First-principles data

Si-Si bond cleavage in Si(OH)3-SiH3 (a cluster model of silicon) by HF2⁻ in aqueous solution, 6 additional explicit H₂O, etchant at 1 mol L⁻¹, associative reaction path by PBE0-D3(BJ)/SMD//B3LYP-D4 (remark: this method missed its lab check) => Gibbs energy of the reactant complex relative to the separated reactants (25 °C) 6.3 kJ/mol, Gibbs energy of the first transition state relative to the separated reactants (Si-F forms, 25 °C) 57.1 kJ/mol, Gibbs energy of the intermediate relative to the separated reactants (adduct, 25 °C) 43.0 kJ/mol, Gibbs energy of the second transition state relative to the separated reactants (Si-Si breaks and 2 H transfers, 25 °C) 61.7 kJ/mol, Gibbs energy of the product complex relative to the separated reactants (25 °C) -92.0 kJ/mol
aqueous-phase scission of the silicon–nitrogen bond in Si(OH)3-NHSi(CH3)3 (a molecular model for SiCN) by the OH⁻ ion, 3 additional explicit H₂O, etchant at 1 mol L⁻¹, associative reaction path by ωB97M-V/C-PCM//B3LYP-D4 (remark: this method missed its lab check) => Gibbs energy of the reactant complex relative to the separated reactants (25 °C) -0.8 kJ/mol, Gibbs energy of the first transition state relative to the separated reactants (Si-O forms, 25 °C) 43.7 kJ/mol, Gibbs energy of the first intermediate relative to the separated reactants (adduct, 25 °C) 27.2 kJ/mol, Gibbs energy of the second transition state relative to the separated reactants (H transfer, 25 °C) 54.9 kJ/mol, Gibbs energy of the second intermediate relative to the separated reactants (adduct, 25 °C) 37.9 kJ/mol, Gibbs energy of the third transition state relative to the separated reactants (Si-N breaks and H transfer, 25 °C) 37.6 kJ/mol
Si–Ge bond cleavage in SiH(GeH3)2-GeH3 (a cluster model of SiGe) by F⁻ in aqueous solution, 3 additional explicit H₂O, etchant at 1 mol L⁻¹, associative reaction path by ωB97M-V/SMD//B3LYP-D4 (remark: this method missed its lab check) => Gibbs energy of the reactant complex relative to the separated reactants (25 °C) 36.8 kJ/mol, Gibbs energy of the first transition state relative to the separated reactants (Si-F forms, 25 °C) 69.3 kJ/mol, Gibbs energy of the first intermediate relative to the separated reactants (adduct, 25 °C) 53.2 kJ/mol, Gibbs energy of the second intermediate relative to the separated reactants (with the bond broken and a new group on the center, 25 °C) 75.6 kJ/mol, Gibbs energy of the third transition state relative to the separated reactants (Si-O forms and H transfer, 25 °C) 93.3 kJ/mol, Gibbs energy of the product complex relative to the separated reactants (25 °C) -5.3 kJ/mol
the aqueous oxidation of the Ge-H bond of GeH(SiH3)F-H (a cluster model of SiGe) by peracetic acid, 3 further explicit waters, etchant at 1 mol/L, multistep oxidation by ωB97M-V/SMD//B3LYP-D4 (remark: this method missed its lab check) => Gibbs energy of the reactant complex relative to the separated reactants (25 °C) 20.5 kJ/mol, Gibbs energy of the intermediate relative to the separated reactants (adduct, 25 °C) 18.3 kJ/mol, Gibbs energy of the product complex relative to the separated reactants (25 °C) -365.8 kJ/mol
the aqueous cleavage of the Si-O bond of Si(OH)2F-OSi(OH)3 (a cluster model of SiO2) by HF with acetic acid, 3 further explicit waters, etchant at 1 mol/L, its parts already together, associative path by PBE0-D3(BJ)/SMD//B3LYP-D4 (remark: this method missed its lab check) => Gibbs energy of the reactant complex relative to the separated reactants (25 °C) 1.9 kJ/mol, Gibbs energy of the first transition state relative to the separated reactants (Si-F forms, 25 °C) 26.2 kJ/mol, Gibbs energy of the first intermediate relative to the separated reactants (adduct, 25 °C) 14.7 kJ/mol, Gibbs energy of the second transition state relative to the separated reactants (2 H transfers, 25 °C) 33.6 kJ/mol, Gibbs energy of the second intermediate relative to the separated reactants (adduct, 25 °C) 31.7 kJ/mol, Gibbs energy of the third transition state relative to the separated reactants (Si-O breaks, 25 °C) 38.5 kJ/mol
the aqueous cleavage of the Si-O bond of Si(OSiH3)2(OH)-OSiH3 (a cluster model of SiO2) by water (helped by NH3), 3 further explicit waters, etchant at 1 mol/L, associative path by r2SCAN-D4/SMD//B3LYP-D4 (remark: this method missed its lab check) => Gibbs energy of the reactant complex relative to the separated reactants (25 °C) 5.3 kJ/mol, Gibbs energy of the first transition state relative to the separated reactants (Si-O forms and H transfer, 25 °C) 45.6 kJ/mol, Gibbs energy of the intermediate relative to the separated reactants (adduct, 25 °C) 26.6 kJ/mol, Gibbs energy of the second transition state relative to the separated reactants (Si-O breaks, 25 °C) 48.8 kJ/mol, Gibbs energy of the product complex relative to the separated reactants (25 °C) 5.1 kJ/mol
Si-O bond breaking by H3PO4(aq) in SiO2 modeled as a Si(OH)F2-OSiH3 cluster, 3 additional explicit H₂O, etchant at 1 mol L⁻¹, associative reaction path by PBE0-D3(BJ)/SMD//B3LYP-D4 (remark: this method missed its lab check) => Gibbs energy of the reactant complex relative to the separated reactants (25 °C) 7.3 kJ/mol, Gibbs energy of the first transition state relative to the separated reactants (Si-O forms, 25 °C) 36.4 kJ/mol, Gibbs energy of the first intermediate relative to the separated reactants (adduct, 25 °C) 26.6 kJ/mol, Gibbs energy of the second intermediate relative to the separated reactants (adduct, 25 °C) 46.4 kJ/mol, Gibbs energy of the third transition state relative to the separated reactants (Si-O breaks, 25 °C) 49.0 kJ/mol, Gibbs energy of the product complex relative to the separated reactants (25 °C) 34.3 kJ/mol
aqueous cleavage of the Si-O bond of Si(C2H5)(OH)2-OSiH3 (a cluster model of a low-k film or a silane's monolayer) by acid hydrolysis with H3O⁺, 3 additional explicit H₂O, etchant at 1 mol L⁻¹, associative reaction path by ωB97M-V/C-PCM//B3LYP-D4 (remark: this method missed its lab check; probably too high, as the hydronium must stay beside the bond) => Gibbs energy of the reactant complex relative to the separated reactants (25 °C) 34.4 kJ/mol, Gibbs energy of the first transition state relative to the separated reactants (Si-O forms and 2 H transfers, 25 °C) 91.5 kJ/mol, Gibbs energy of the intermediate relative to the separated reactants (adduct, 25 °C) 89.4 kJ/mol, Gibbs energy of the second transition state relative to the separated reactants (Si-O breaks and H transfer, 25 °C) 91.4 kJ/mol, Gibbs energy of the product complex relative to the separated reactants (25 °C) 55.5 kJ/mol
the aqueous cleavage of the Si-C bond of Si(CH2SiH3)F2-CH2SiH3 (a cluster model of SiC or SiCO) by F⁻, 3 further explicit waters, etchant at 1 mol/L, associative path by PBE0-D3(BJ)/SMD//B3LYP-D4 (remark: this method missed its lab check) => Gibbs energy of the reactant complex relative to the separated reactants (25 °C) 32.1 kJ/mol, Gibbs energy of the first transition state relative to the separated reactants (Si-F forms, 25 °C) 41.4 kJ/mol, Gibbs energy of the intermediate relative to the separated reactants (adduct, 25 °C) 27.0 kJ/mol, Gibbs energy of the second transition state relative to the separated reactants (Si-O forms, Si-C breaks and H transfer, 25 °C) 166.3 kJ/mol, Gibbs energy of the product complex relative to the separated reactants (25 °C) -60.7 kJ/mol
breaking in water of the gallium–oxygen bond of Ga(OH)2(H2O)-OGa(OH)2(H2O), a cluster mimicking Ga2O3, by NH2OH binding through its own oxygen, extra explicit waters: 3, etchant: 1 M, path: new group binds to the metal first by LC-ωPBE-D3(BJ)/SMD//B3LYP-D4 (remark: this method missed its lab check; includes the metal's uptake of water; the metal may hold too few waters; forms with a further bridge, which can be much lower, were left out) => Gibbs energy of the reactant complex relative to the separated reactants (25 °C) -12.5 kJ/mol, Gibbs energy of the first transition state relative to the separated reactants (Ga-O forms and H transfer, 25 °C) 24.6 kJ/mol, Gibbs energy of the first intermediate relative to the separated reactants (with the bond whole and a new group other than water on the metal, 25 °C) 8.0 kJ/mol, Gibbs energy of the second transition state relative to the separated reactants (2 H transfers, 25 °C) 18.5 kJ/mol, Gibbs energy of the second intermediate relative to the separated reactants (with the bond whole and a new group other than water on the metal, 25 °C) -14.0 kJ/mol, Gibbs energy of the third transition state relative to the separated reactants (Ga-O breaks, 25 °C) 15.3 kJ/mol
the aqueous cleavage of the Si-C bond of Si(OH)3-CH2SiH3 (a cluster model of SiC or SiCO) by acid hydrolysis with H3O⁺, 3 further explicit waters, etchant at 1 mol/L, dissociative path by r2SCAN-D4/SMD//B3LYP-D4 (remark: this method missed its lab check; probably too high, as the hydronium must stay beside the bond) => Gibbs energy of the reactant complex relative to the separated reactants (25 °C) 21.2 kJ/mol, Gibbs energy of the first transition state relative to the separated reactants (H transfer, 25 °C) 146.1 kJ/mol, Gibbs energy of the first intermediate relative to the separated reactants (with the bond whole, 25 °C) 129.1 kJ/mol, Gibbs energy of the second transition state relative to the separated reactants (Si-C breaks and H transfer, 25 °C) 133.7 kJ/mol, Gibbs energy of the second intermediate relative to the separated reactants (with the bond broken and nothing in its place, 25 °C) 116.7 kJ/mol, Gibbs energy of the third intermediate relative to the separated reactants (with the bond broken and nothing in its place, 25 °C) 101.5 kJ/mol
the aqueous cleavage of the Si-N bond of Si(NH2)2(OH)-NHSiH3 (a cluster model of silicon nitride) by H2F3⁻, 3 further explicit waters, etchant at 1 mol/L, associative path by LC-ωPBE-D3(BJ)/SMD//B3LYP-D4 (remark: this method missed its lab check) => Gibbs energy of the reactant complex relative to the separated reactants (25 °C) -2.6 kJ/mol, Gibbs energy of the first transition state relative to the separated reactants (Si-F forms, 25 °C) 14.7 kJ/mol, Gibbs energy of the first intermediate relative to the separated reactants (adduct, 25 °C) -42.6 kJ/mol, Gibbs energy of the second transition state relative to the separated reactants (2 H transfers, 25 °C) -25.9 kJ/mol, Gibbs energy of the second intermediate relative to the separated reactants (adduct, 25 °C) -49.0 kJ/mol, Gibbs energy of the third transition state relative to the separated reactants (Si-F forms, 25 °C) -7.9 kJ/mol
aqueous reaction between the HF2⁻ anion and Si(OH)F2-H that breaks the Si–H bond, 3 additional explicit H₂O, etchant at 1 mol L⁻¹, associative reaction path by ωB97M-V/C-PCM//B3LYP-D4 (remark: this method missed its lab check) => Gibbs energy of the reactant complex relative to the separated reactants (25 °C) 15.0 kJ/mol, Gibbs energy of the first intermediate relative to the separated reactants (adduct, 25 °C) -6.2 kJ/mol, Gibbs energy of the second transition state relative to the separated reactants (Si-F forms and H transfer, 25 °C) 32.0 kJ/mol, Gibbs energy of the second intermediate relative to the separated reactants (adduct, 25 °C) 33.9 kJ/mol, Gibbs energy of the third transition state relative to the separated reactants (Si-H breaks and H transfer, 25 °C) 43.7 kJ/mol, Gibbs energy of the product complex relative to the separated reactants (25 °C) -115.4 kJ/mol
Si-Ge bond oxidation in an aqueous medium with HO2⁻ as the oxidant (SiGe represented by a SiH(GeH3)(SiH3)-GeH3 cluster), 1 M etchant, +3 explicit H2O, multi-step oxidation by LC-ωPBE-D3(BJ)/SMD//B3LYP-D4 (remark: this method missed its lab check) => Gibbs energy of the reactant complex relative to the separated reactants (25 °C) 16.7 kJ/mol, Gibbs energy of the first transition state relative to the separated reactants (Si-O forms, 25 °C) 43.5 kJ/mol, Gibbs energy of the intermediate relative to the separated reactants (adduct, 25 °C) 30.5 kJ/mol, Gibbs energy of the second transition state relative to the separated reactants (Ge-O forms, Si-Ge breaks and O-O breaks, 25 °C) 77.6 kJ/mol, Gibbs energy of the product complex relative to the separated reactants (25 °C) -398.2 kJ/mol
aqueous cleavage of the In-O bond of In(OH)2(H2O)-OSn(OH)3 (a cluster model of an oxide of In, Ga, Zn or Sn, such as IGZO or ITO) by HCl, microsolvated by 3 additional H2O, c(preassociated etchant) = 1 mol/L, entering ligand first adds to the metal center by ωB97M-V/SMD//B3LYP-D4 (remark: this method missed its lab check; includes the metal's uptake of water; the metal may hold too few waters; forms with a further bridge, which can be much lower, were left out) => Gibbs energy of the reactant complex relative to the separated reactants (25 °C) -130.4 kJ/mol, Gibbs energy of the first transition state relative to the separated reactants (In-Cl forms, 25 °C) -96.0 kJ/mol, Gibbs energy of the intermediate relative to the separated reactants (with the bond whole and a new group other than water on the metal, 25 °C) -152.6 kJ/mol, Gibbs energy of the second transition state relative to the separated reactants (In-O breaks, 25 °C) -106.0 kJ/mol, Gibbs energy of the product complex relative to the separated reactants (25 °C) -108.3 kJ/mol
the aqueous cleavage of the Ti-O bond of Ti(OH)3-OTi(OH)3 (a cluster model of TiO2) by H2PO4⁻, 3 further explicit waters, etchant at 1 mol/L, a path on which the metal first binds the new group by PBE0-D3(BJ)/SMD//B3LYP-D4 (remark: this method missed its lab check; includes the metal's uptake of water; the metal may hold too few waters; forms with a further bridge, which can be much lower, were left out) => Gibbs energy of the reactant complex relative to the separated reactants (25 °C) -17.4 kJ/mol, Gibbs energy of the first transition state relative to the separated reactants (Ti-O forms, 25 °C) -8.3 kJ/mol, Gibbs energy of the first intermediate relative to the separated reactants (with the bond whole and a new group other than water on the metal, 25 °C) -36.7 kJ/mol, Gibbs energy of the second transition state relative to the separated reactants (Ti-O forms, 25 °C) -19.7 kJ/mol, Gibbs energy of the second intermediate relative to the separated reactants (with the bond whole and a new group other than water on the metal, 25 °C) -43.8 kJ/mol, Gibbs energy of the third transition state relative to the separated reactants (2 H transfers, 25 °C) 9.5 kJ/mol
Si-O bond breaking by H3PO4(aq) plus H3O⁺(aq) in SiO2 modeled as a SiF3-OSiH3 cluster, explicit solvation by 3 extra waters, 1 molar etchant in preassociated form, associative channel by r2SCAN-D4/SMD//B3LYP-D4 (remark: this method missed its lab check) => Gibbs energy of the reactant complex relative to the separated reactants (25 °C) 22.3 kJ/mol, Gibbs energy of the first transition state relative to the separated reactants (Si-O forms, 25 °C) 33.3 kJ/mol, Gibbs energy of the first intermediate relative to the separated reactants (adduct, 25 °C) 13.7 kJ/mol, Gibbs energy of the second transition state relative to the separated reactants (H transfer, 25 °C) 27.7 kJ/mol, Gibbs energy of the second intermediate relative to the separated reactants (adduct, 25 °C) 27.8 kJ/mol, Gibbs energy of the product complex relative to the separated reactants (25 °C) 25.3 kJ/mol
F⁻-induced scission of the Hf–O bond of Hf(OH)3-OSi(OH)3 (a model cluster for Hf silicate) in water, extra explicit waters: 3, etchant: 1 M, path: new group binds to the metal first by LC-ωPBE-D3(BJ)/SMD//B3LYP-D4 (remark: this method missed its lab check; includes the metal's uptake of water; the metal may hold too few waters; forms with a further bridge, which can be much lower, were left out) => Gibbs energy of the reactant complex relative to the separated reactants (25 °C) -15.2 kJ/mol, Gibbs energy of the first transition state relative to the separated reactants (Hf-F forms, 25 °C) 10.6 kJ/mol, Gibbs energy of the first intermediate relative to the separated reactants (with the bond whole and a new group other than water on the metal, 25 °C) -62.6 kJ/mol, Gibbs energy of the second transition state relative to the separated reactants (2 H transfers, 25 °C) -32.8 kJ/mol, Gibbs energy of the second intermediate relative to the separated reactants (with the bond whole and a new group other than water on the metal, 25 °C) -38.0 kJ/mol, Gibbs energy of the third transition state relative to the separated reactants (Hf-O breaks, 25 °C) -12.3 kJ/mol
Si-O bond breaking by H3PO4(aq) in SiO2 modeled as a Si(OH)3-OSiH3 cluster, 3 additional explicit H₂O, etchant at 1 mol L⁻¹, associative reaction path by PBE0-D3(BJ)/SMD//B3LYP-D4 (remark: this method missed its lab check) => Gibbs energy of the reactant complex relative to the separated reactants (25 °C) 16.7 kJ/mol, Gibbs energy of the first transition state relative to the separated reactants (Si-O forms, 25 °C) 46.9 kJ/mol, Gibbs energy of the first intermediate relative to the separated reactants (adduct, 25 °C) 41.4 kJ/mol, Gibbs energy of the second intermediate relative to the separated reactants (adduct, 25 °C) 68.3 kJ/mol, Gibbs energy of the product complex relative to the separated reactants (25 °C) 24.1 kJ/mol
the aqueous cleavage of the Si-Ge bond of Si(GeH3)2F-GeH3 (a cluster model of SiGe) by F⁻, 3 further explicit waters, etchant at 1 mol/L, associative path by ωB97M-V/SMD//B3LYP-D4 (remark: this method missed its lab check) => Gibbs energy of the reactant complex relative to the separated reactants (25 °C) 32.4 kJ/mol, Gibbs energy of the first intermediate relative to the separated reactants (adduct, 25 °C) 8.3 kJ/mol, Gibbs energy of the second transition state relative to the separated reactants (Si-Ge breaks, 25 °C) 41.2 kJ/mol, Gibbs energy of the second intermediate relative to the separated reactants (with the bond broken and a new group on the center, 25 °C) 39.7 kJ/mol, Gibbs energy of the third intermediate relative to the separated reactants (with the bond broken and a new group on the center, 25 °C) 44.2 kJ/mol, Gibbs energy of the fourth transition state relative to the separated reactants (H transfer, 25 °C) 51.6 kJ/mol
aqueous cleavage of the Si-O bond of Si(C3H7)(OH)2-OSiH3 (a cluster model of a low-k film or a silane's monolayer) by HF2⁻, 3 additional explicit H₂O, etchant at 1 mol L⁻¹, associative reaction path by LC-ωPBE-D3(BJ)/SMD//B3LYP-D4 (remark: this method missed its lab check) => Gibbs energy of the reactant complex relative to the separated reactants (25 °C) 18.5 kJ/mol, Gibbs energy of the first transition state relative to the separated reactants (Si-F forms, 25 °C) 71.4 kJ/mol, Gibbs energy of the intermediate relative to the separated reactants (adduct, 25 °C) 55.4 kJ/mol, Gibbs energy of the second transition state relative to the separated reactants (Si-O breaks and H transfer, 25 °C) 66.1 kJ/mol, Gibbs energy of the product complex relative to the separated reactants (25 °C) 26.2 kJ/mol
the aqueous cleavage of the Ge-O bond of Ge(OH)3-OH by HF2⁻, 3 further explicit waters, etchant at 1 mol/L, associative path by r2SCAN-D4/SMD//B3LYP-D4 (remark: this method missed its lab check) => Gibbs energy of the reactant complex relative to the separated reactants (25 °C) 1.2 kJ/mol, Gibbs energy of the first transition state relative to the separated reactants (Ge-F forms, 25 °C) 22.9 kJ/mol, Gibbs energy of the first intermediate relative to the separated reactants (adduct, 25 °C) 1.3 kJ/mol, Gibbs energy of the second transition state relative to the separated reactants (2 H transfers, 25 °C) 4.8 kJ/mol, Gibbs energy of the second intermediate relative to the separated reactants (adduct, 25 °C) 1.5 kJ/mol, Gibbs energy of the third transition state relative to the separated reactants (Ge-O breaks, 25 °C) 15.1 kJ/mol
aqueous cleavage of the B-O bond of [BF3-OH]⁻ by HF with H3O⁺, reactants plus 3 explicit H2O, preformed etchant complex conc. 1 M, direct non-adduct route by LC-ωPBE-D3(BJ)/SMD//B3LYP-D4 (remark: this method missed its lab check) => Gibbs energy of the reactant complex relative to the separated reactants (25 °C) 7.8 kJ/mol, Gibbs energy of the transition state relative to the separated reactants (B-F forms, B-O breaks and H transfer, 25 °C) 94.0 kJ/mol, Gibbs energy of the product complex relative to the separated reactants (25 °C) -14.2 kJ/mol
the aqueous cleavage of the Si-Si bond of Si(SiH3)(OH)2-SiH3 (a cluster model of silicon) by HO2⁻ (keeping its O-O bond), 3 further explicit waters, etchant at 1 mol/L, associative path by PBE0-D3(BJ)/SMD//B3LYP-D4 (remark: this method missed its lab check) => Gibbs energy of the reactant complex relative to the separated reactants (25 °C) -18.9 kJ/mol, Gibbs energy of the first transition state relative to the separated reactants (Si-O forms, 25 °C) 18.8 kJ/mol, Gibbs energy of the intermediate relative to the separated reactants (adduct, 25 °C) -2.1 kJ/mol, Gibbs energy of the second transition state relative to the separated reactants (Si-Si breaks and H transfer, 25 °C) 20.7 kJ/mol, Gibbs energy of the product complex relative to the separated reactants (25 °C) -89.7 kJ/mol
attack of two HF molecules in water that cleaves the Ta–O bond of TaO(OH)2-OTaO(OH)2 (a molecular model of Ta2O5), microsolvated by 3 additional H2O, c(preassociated etchant) = 1 mol/L, entering ligand first adds to the metal center by LC-ωPBE-D3(BJ)/SMD//B3LYP-D4 (remark: this method missed its lab check; includes the metal's uptake of water; the metal may hold too few waters; forms with a further bridge, which can be much lower, were left out) => Gibbs energy of the reactant complex relative to the separated reactants (25 °C) -84.2 kJ/mol, Gibbs energy of the first transition state relative to the separated reactants (Ta-F forms and H transfer, 25 °C) -66.5 kJ/mol, Gibbs energy of the first intermediate relative to the separated reactants (with the bond whole and a new group other than water on the metal, 25 °C) -138.1 kJ/mol, Gibbs energy of the second transition state relative to the separated reactants (Ta-F forms, 25 °C) -85.3 kJ/mol, Gibbs energy of the second intermediate relative to the separated reactants (with the bond whole and a new group other than water on the metal, 25 °C) -97.9 kJ/mol, Gibbs energy of the third intermediate relative to the separated reactants (with the bond whole and a new group other than water on the metal, 25 °C) -174.8 kJ/mol
the aqueous oxidation of the Ge-H bond of GeH(SiH3)F-H (a cluster model of SiGe) by HO2⁻, 3 further explicit waters, etchant at 1 mol/L, multistep oxidation by ωB97M-V/SMD//B3LYP-D4 (remark: this method missed its lab check) => Gibbs energy of the reactant complex relative to the separated reactants (25 °C) 17.8 kJ/mol, Gibbs energy of the intermediate relative to the separated reactants (adduct, 25 °C) -19.2 kJ/mol, Gibbs energy of the product complex relative to the separated reactants (25 °C) -388.5 kJ/mol
the aqueous cleavage of the Si-Si bond of Si(SiH3)F2-SiH3 (a cluster model of silicon) by HF with HCl, 3 further explicit waters, etchant at 1 mol/L, its parts already together, associative path by r2SCAN-D4/SMD//B3LYP-D4 (remark: this method missed its lab check) => Gibbs energy of the reactant complex relative to the separated reactants (25 °C) 25.4 kJ/mol, Gibbs energy of the first transition state relative to the separated reactants (Si-F forms and H transfer, 25 °C) 46.1 kJ/mol, Gibbs energy of the intermediate relative to the separated reactants (adduct, 25 °C) 41.8 kJ/mol, Gibbs energy of the second transition state relative to the separated reactants (Si-Si breaks and H transfer, 25 °C) 104.4 kJ/mol, Gibbs energy of the product complex relative to the separated reactants (25 °C) -91.7 kJ/mol
the aqueous cleavage of the Sn-O bond of Sn(OH)3-OSn(OH)3 (a cluster model of SnO2) by acid hydrolysis with H3O⁺, 2 further explicit waters, etchant at 1 mol/L, hydrolysis by r2SCAN-D4/SMD//B3LYP-D4 (remark: this method missed its lab check; includes the metal's uptake of water; the metal may hold too few waters; forms with a further bridge, which can be much lower, were left out) => Gibbs energy of the reactant complex relative to the separated reactants (25 °C) -87.4 kJ/mol, Gibbs energy of the transition state relative to the separated reactants (Sn-O breaks, 25 °C) -31.5 kJ/mol, Gibbs energy of the product complex relative to the separated reactants (25 °C) -44.2 kJ/mol
aqueous reaction of H3PO4 with Si(NH2)F2–NH2 (a molecular model of silicon nitride) to cleave the Si–N linkage, 3 additional explicit H₂O, etchant at 1 mol L⁻¹, associative reaction path by PBE0-D3(BJ)/SMD//B3LYP-D4 (remark: this method missed its lab check) => Gibbs energy of the reactant complex relative to the separated reactants (25 °C) 10.4 kJ/mol, Gibbs energy of the first transition state relative to the separated reactants (Si-O forms and H transfer, 25 °C) 17.5 kJ/mol, Gibbs energy of the first intermediate relative to the separated reactants (adduct, 25 °C) 19.7 kJ/mol, Gibbs energy of the second intermediate relative to the separated reactants (adduct, 25 °C) -36.7 kJ/mol, Gibbs energy of the third intermediate relative to the separated reactants (adduct, 25 °C) -37.6 kJ/mol, Gibbs energy of the third transition state relative to the separated reactants (H transfer, 25 °C) -27.8 kJ/mol
aqueous oxidation of the Si-Si bond of Si(SiH3)2(OH)-SiH3 (a cluster model of silicon) by peracetic acid with HF, stepwise oxidation by 1 molar preassociated etchant with 3 added explicit waters by PBE0-D3(BJ)/SMD//B3LYP-D4 (remark: this method missed its lab check) => Gibbs energy of the reactant complex relative to the separated reactants (25 °C) 17.4 kJ/mol, Gibbs energy of the first transition state relative to the separated reactants (Si-O forms and H transfer, 25 °C) 84.1 kJ/mol, Gibbs energy of the intermediate relative to the separated reactants (adduct, 25 °C) 72.8 kJ/mol, Gibbs energy of the second transition state relative to the separated reactants (Si-O forms, Si-Si breaks and O-O breaks, 25 °C) 75.8 kJ/mol, Gibbs energy of the product complex relative to the separated reactants (25 °C) -481.0 kJ/mol
the aqueous cleavage of the B-N bond of B(OH)2-NHBH2 (a cluster model of boron nitride) by HF with H3O⁺, 3 further explicit waters, etchant at 1 mol/L, its parts already together, associative path by ωB97M-V/C-PCM//B3LYP-D4 (remark: this method missed its lab check) => Gibbs energy of the reactant complex relative to the separated reactants (25 °C) 21.6 kJ/mol, Gibbs energy of the first transition state relative to the separated reactants (B-F forms and H transfer, 25 °C) 63.7 kJ/mol, Gibbs energy of the first intermediate relative to the separated reactants (adduct, 25 °C) 47.5 kJ/mol, Gibbs energy of the second intermediate relative to the separated reactants (adduct, 25 °C) 21.4 kJ/mol, Gibbs energy of the third transition state relative to the separated reactants (H transfer, 25 °C) 58.0 kJ/mol, Gibbs energy of the third intermediate relative to the separated reactants (adduct, 25 °C) 40.8 kJ/mol
Ge(GeH3)3-H oxidation at the Ge-H bond (Ge cluster model, oxidant: H2O2, solvent: water), etchant conc. 1 M, single-step oxidation, 3 added explicit H₂O by r2SCAN-D4/SMD//B3LYP-D4 (remark: this method missed its lab check) => Gibbs energy of the reactant complex relative to the separated reactants (25 °C) 28.1 kJ/mol, Gibbs energy of the transition state relative to the separated reactants (Ge-O forms, H-O forms, Ge-H breaks, O-O breaks and 4 H transfers, 25 °C) 79.2 kJ/mol, Gibbs energy of the product complex relative to the separated reactants (25 °C) -334.3 kJ/mol